{"formula": "2H-MoSe2 (P63/mmc) with Re on 4.17% of the Mo sites (6.7×10²⁰ cm⁻³)", "case": "bulk layered crystal, periodic array of neutral dopants, at the undoped r2SCAN+rVV10 lattice, no spin-orbit coupling", "xc": "r²SCAN on r²SCAN+rVV10 geometries", "remark": "the same calculation in HSE06 missed its lab check", "calculated change in the band gap (undoped host with as many electrons in jellium) [eV]": -0.002}
{"formula": "elementary step cyclo[C(CH2CH3)CH2CH2CH2CH]* → cyclo[C(CH2CH3)CH2CH2CHCH]* + H* on the Co/Si-terminated CoSi2(110) surface", "xc": "harmonic transition-state theory on r²SCAN+rVV10//rev-vdW-DF2", "remark": "the same calculation in rev-vdW-DF2 missed its lab check on barriers", "log10 of the forward rate constant in s⁻¹ (200 °C)": 6.7, "log10 of the forward rate constant in s⁻¹ (300 °C)": 7.9, "log10 of the forward rate constant in s⁻¹ (400 °C)": 8.6, "log10 of the backward rate constant in s⁻¹ (300 °C, per site at unit coverages)": 9.0, "log10 of the reaction probability per collision from the gas (300 °C)": -0.1}
{"formula": "V_O defect in the interface region of HfSiO4 on Si(001)", "case": "4.0 Å into the amorphous HfSiO4 film, measured from interface 1 (top (001) surface of Si in contact with HfSiO4), mixed-coordination site (2 Hf, 1 Si)", "xc": "HISS", "remark": "one site in one model; the same calculation in HSE06 missed its lab check", "transition level above valence band of Si (+1/0) [eV]": 1.19}
{"formula": "N on O's site with added H near the interface of amorphous SiO2 on amorphous InGaZnO4", "case": "3.0 Å into the amorphous InGaZnO4 from interface 1", "xc": "DFT-HSE06", "remark": "one site in one model; the passivant doesn't stay bonded at the defect", "net spin moment (charge state +6) [μB]": 0.00}
{"formula": "diamond-cubic germanium", "sg": "Fd-3m, cubic", "case": "substitutional tellurium impurity (TeGe), net charge +1, 1 unpaired e⁻, 1E20 defects/cc, free-carrier scattering omitted", "xc": "PBEsol (partly with r²SCAN force constants) + T-matrix and Boltzmann transport", "remark": "the same calculation in r2SCAN missed its lab check on dopants that give free carriers; leaves out scattering by the defect's spin or reorientation; from a small supercell, whose images affect the defect strongly; the host's gap nearly or wholly closes in this functional", "mean phonon-defect scattering rate from the force-constant change alone (0.5 THz) [ns⁻¹]": 0.040, "mean phonon-defect scattering rate from the force-constant change alone (1 THz) [ns⁻¹]": 0.79, "mean phonon-defect scattering rate from the force-constant change alone (1.5 THz) [ns⁻¹]": 7.9, "mean phonon-defect scattering rate from the force-constant change alone (2 THz) [ns⁻¹]": 38, "mean phonon-defect scattering rate from the force-constant change alone (3 THz) [ns⁻¹]": 23, "mean phonon-defect scattering rate from the force-constant change alone (4 THz) [ns⁻¹]": 8.3}
{"formula": "Ga dangling bond (backed by two As and one O) with Si in place of the Ga near the interface of Al2O3 on Ga-terminated GaAs(001)", "case": "0.5 Å deep in GaAs, measured from interface 2, its cation-terminated (001) bottom face adjoining Al2O3", "xc": "HISS", "remark": "one site in one model; a hybrid's energy for a metal is a doubtful reference; not checked against measurements", "passivation reaction energy (negative if exothermic) exchanging atoms with Si and α-Ga (Fermi level at mid-gap of GaAs) [eV]": 0.36}
{"formula": "polar orthorhombic (Pca21) ZrO2 with Si on 3.12% of the cation sites and Ti on 3.12% of the cation sites", "case": "stress-free, one quasi-random Zr30SiTiO64 cell", "xc": "r²SCAN+rVV10", "remark": "the polar phase is strongly distorted", "density [g/cm³]": 5.873, "effective polar phonon frequency [cm-1]": 223}
{"formula": "ligand-exchange intermediate for ReF6(g) + AlH3(g) → ReHF5(g) + AlH2F(g)", "case": "spin doublet, holding both the reactant bond and the product bond", "xc": "PW6B95-D3(BJ)//ωB97X-D3(BJ)", "remark": "not checked against measurements; strong spin-orbit coupling is left out", "enthalpy at 298 K relative to the separated reactants [kJ/mol]": -122.4}
{"formula": "cubic InAl3P4", "sg": "P-43m, cubic", "case": "tungsten interstitial (W_i), ordered phase of the alloy", "xc": "DFT-HSE06", "remark": "a lower state may be missing; this method missed its lab check on levels", "emission width at 300 K (hole capture at charge 0) [eV]": 0.24}
{"formula": "V_O plus 2 N replacing 2 neighboring O, near the a-Al2O3/a-SiO2 heterointerface", "case": "in the amorphous Al2O3, 0.6 Å away from interface 1", "xc": "DFT-HSE06", "remark": "one site in one model; shallow levels aren't counted; involves a charge at which two N have bonded as N2 or its anion; the defect moves or rebonds away from this site; includes a wider rearrangement of the stack", "stable charge with the Fermi level at the VBM of amorphous Al2O3 [e]": 3, "stable charge with the Fermi level at the CBM of amorphous Al2O3 [e]": -2}
{"formula": "substitutional Rh atom in the top layer of Ir(100)", "xc": "BEEF-vdW on rescaled rev-vdW-DF2 geometries", "remark": "the same calculation in rev-vdW-DF2 missed its lab check on pure metals; the real surface reconstructs, unlike this one", "substitution energy (Rh taken from solid Rh, Ir returned to solid Ir) [eV]": -0.31, "segregation energy (from the like site 3.8 Å deep, negative if this site is favored) [eV]": -0.24}
{"formula": "gas-phase TS for protolytic formation of Rh(NH2)3F3 from Rh(NH2)2F4 and NH3 with release of HF", "case": "on the doublet potential energy surface", "xc": "ωB97X-D3(BJ)", "remark": "spin-contaminated", "magnitude of the imaginary frequency [cm-1]": 750, "total Hirshfeld charge on the first reactant's atoms [e]": -0.15, "net spin population on the first reactant's atoms": 1.00}
{"formula": "Zn adatom on bare NiAl(110)", "xc": "r²SCAN+rVV10", "remark": "this method missed its lab check on barriers; a lower route may have been missed", "hopping diffusion barrier in the easiest direction [eV]": 0.394, "hopping diffusion barrier in the second easiest direction [eV]": 0.527}
{"formula": "amorphous Ga-Zn oxide (Ga:Zn = 5:1)", "case": "Zn atom (neighbours O at 1.87, 1.98, 2.00 and 2.47 Å; nearest metal Zn at 2.87 Å; 3.32 Å from the defect) at an O vacancy (charge +2; the missing O was bonded to 3 Ga; nearest metals Ga at 2.3 Å, Ga at 2.3 Å, Ga at 2.9 Å, Ga at 3.0 Å and Zn at 3.3 Å)", "xc": "DFT-r2SCAN", "remark": "not checked against measurements; a learned potential made the glass; includes a lasting rearrangement of the glass; without the cell's charged background, about 0.2 eV higher per unit of positive charge; with the core hole its sign may differ", "initial-state Zn 1s binding-energy shift (relative to its element's mean in the defect-free film) [eV]": 0.56, "initial-state Zn 1s binding-energy shift (relative to the same atom without the defect) [eV]": 0.59}
{"formula": "vacant Si site near the boundary between Si2N2O and a Si(001) substrate", "case": "d = 2.3 Å into Si from interface 1, 4 bonded Si neighbours", "xc": "DFT-HSE06", "remark": "one site in one model; one charge is only metastable; a nearby site is lower; a lower state of another sort isn't counted; includes a wider rearrangement of the stack; this method missed its lab check", "transition level above valence band of Si (0/-1) [eV]": 1.63, "transition level below conduction band of Si (0/-1) [eV]": -0.51, "transition level above valence band of amorphous Si2N2O (0/-1) [eV]": 3.13, "transition level below conduction band of amorphous Si2N2O (0/-1) [eV]": 1.88}
{"formula": "amorphous InGaZnO_x (In/Ga/Zn molar ratio 4/1/1)", "case": "In atom (with a share of the trapped electrons; neighbours O at 2.05, 2.18 and 2.24 Å; nearest metal In at 2.69 Å; 2.12 Å from the defect) at an O vacancy holding one H (charge -1; as H on metal; the missing O was bonded to 4 In; nearest metals In at 1.8 Å, In at 2.1 Å, In at 2.5 Å, In at 2.5 Å and Ga at 3.4 Å)", "xc": "DFT-r2SCAN", "remark": "not checked against measurements; a learned potential made the glass; it may ionize in a larger cell; metals trap two of the electrons, and in HSE06 such forms are almost never as stable as charge +1; without the cell's charged background, about 0.2 eV higher per unit of positive charge; with the core hole its sign may differ", "initial-state In 1s binding-energy shift (relative to its element's mean in the defect-free film) [eV]": 0.33, "initial-state In 1s binding-energy shift (relative to the same atom without the defect) [eV]": 0.13}